Calculated properties

[DFT-HSE06] rhombohedral HfCu3Se3S in R3m, no. 160 (remark: doubtful: the cells may differ in a second way, such as a distortion that only some of them made, so their differences needn't come from the stated change): density of states N(E) averaged over approximately E_F ± 0.4 eV = 0.509 states/eV per atom, mixing enthalpy with respect to P-43m HfCu3S4 and P-43m HfCu3Se4 = -8.960 meV per atom
[r2SCAN+SOC] orthorhombic Sc4As3Te in Cmmm, no. 65: density of states N(E) averaged over approximately E_F ± 0.4 eV = 0.298 states/eV per atom
[MS-PBEl] orthorhombic Mg2InSc3Cu6 in Immm, no. 71: density of states N(E) averaged over approximately E_F ± 0.4 eV = 0.530 states/eV per atom
[DFT-r2SCAN] Ir3S8 in R-3: density of states N(E) averaged over approximately E_F ± 0.4 eV = 0.232 states/eV per atom, polycrystalline shear modulus in the Voigt-Reuss-Hill approximation = 87.64 GPa, isotropic Young's modulus in the Voigt–Reuss–Hill (VRH) scheme = 213.0 GPa, C11 = 250.2 GPa, C12 = 75.72 GPa, C13 = 68.02 GPa
[HSEsol] rhombohedral ZrAl3 in R-3m, no. 166: density of states N(E) averaged over approximately E_F ± 0.4 eV = 0.338 states/eV per atom
[DFT-HSE06] orthorhombic ordered VMo0.5W0.5 in Pmmm, no. 47: density of states N(E) averaged over approximately E_F ± 0.4 eV = 0.732 states/eV per atom, frequency of the highest optical mode at Γ in the computed cell = 311.7 cm⁻¹, mixing enthalpy with respect to Cmmm VMo and Cmmm VW = 0.507 meV per atom
[DFT (LDA)] Ca2Co4B4ON in Cmmm, +1.2% uniaxial strain along [100]: density of states N(E) averaged over approximately E_F ± 0.4 eV = 0.552 states/eV per atom
[TPSS] rhombohedral NbIr3 in R-3m, no. 166: density of states N(E) averaged over approximately E_F ± 0.4 eV = 0.430 states/eV per atom
[HISS] orthorhombic WAlS4 in Cmmm, no. 65: density of states N(E) averaged over approximately E_F ± 0.4 eV = 0.372 states/eV per atom
[DFT-HSE06] orthorhombic WRh2Cu in Fmmm, no. 69: density of states N(E) averaged over approximately E_F ± 0.4 eV = 0.342 states/eV per atom
[HSE06+D3(BJ)] NbWMo2Se8 in Pmm2: density of states N(E) averaged over approximately E_F ± 0.4 eV = 0.208 states/eV per atom
[DFT-HSE06] monoclinic Ba2Cu in C2/m, no. 12: density of states N(E) averaged over approximately E_F ± 0.4 eV = 0.870 states/eV per atom
[DFT-r2SCAN] ScZrN2 in C2/m: density of states N(E) averaged over approximately E_F ± 0.4 eV = 0.220 states/eV per atom
[BEEF-vdW] triclinic NbMo4 in P-1, no. 2: density of states N(E) averaged over approximately E_F ± 0.4 eV = 0.558 states/eV per atom
[GAM] Nb2VMn3 in P4/mmm: density of states N(E) averaged over approximately E_F ± 0.4 eV = 0.574 states/eV per atom
[PBEsol+SOC] orthorhombic ordered Fe2Sb0.25As0.5P0.25 in Imm2, no. 44: density of states N(E) averaged over approximately E_F ± 0.4 eV = 0.972 states/eV per atom, highest spin moment of any atom = 2.405 μB, magnitude of the largest atomic orbital magnetic moment = 0.085 μB, mixing enthalpy with respect to Imma Fe4SbAs and Imma Fe4AsP = 34.45 meV per atom
[r2SCAN+rVV10] monoclinic Mg5NbO6 in C2/m, no. 12 (remark: doubtful: a missing or small moment may come from starting with too little spin, or none): density of states N(E) averaged over approximately E_F ± 0.4 eV = 0.566 states/eV per atom
[PBEsol+U] orthorhombic LaRh2Pt3 in Cmmm, no. 65: density of states N(E) averaged over approximately E_F ± 0.4 eV = 0.784 states/eV per atom
[vdW-DF-cx] cubic In4BiN3 in P-43m, no. 215: density of states N(E) averaged over approximately E_F ± 0.4 eV = 0.469 states/eV per atom, mixing enthalpy with respect to F-43m InN and F-43m InBi = 354.5 meV per atom
[r2SCAN+rVV10] tetragonal MnNi2CuN in P4/mmm, no. 123 (remark: not the ground state): density of states N(E) averaged over approximately E_F ± 0.4 eV = 0.551 states/eV per atom, spin polarization near the Fermi level = -23.16 %, highest spin moment of any atom = 3.310 μB
[HSE12s] orthorhombic Sr4Ag3AuP2Sb2 in Imm2, no. 44: density of states N(E) averaged over approximately E_F ± 0.4 eV = 0.036 states/eV per atom, mixing enthalpy with respect to P-6m2 Sr2Ag2PSb and P-6m2 Sr2Au2PSb = 7.843 meV per atom
[DFT-PBEsol] tetragonal YZrPb in P4/nmm, no. 129: density of states N(E) averaged over approximately E_F ± 0.4 eV = 0.836 states/eV per atom
[HISS] monoclinic Lu2Pt2Al in C2/m, no. 12: density of states N(E) averaged over approximately E_F ± 0.4 eV = 0.457 states/eV per atom
[DFT (LDA)] trigonal BaSr2ZrAl2O9 in P-3m1, no. 164, +0.5% (0001) biaxial strain: density of states N(E) averaged over approximately E_F ± 0.4 eV = 0.634 states/eV per atom